When a $\mathrm{Al_{Zn}}$ center in BaMgZn$_2$Ga$_2$ (P$\bar{3}$m1, trigonal) (1-in-18 replacement) is calculated with SevenNet-0 (machine-learned potential), the substitutional energy is 0.04 eV.
We ran TPSS on a $\mathrm{Hf_{Sc}}$ center in Sc$_2$IrAl (Fm$\bar{3}$m, cubic) (1-in-16 replacement) (remark: doubtful: it includes the strain energy of another functional's geometry) and found that its substitutional energy is 0.28 eV.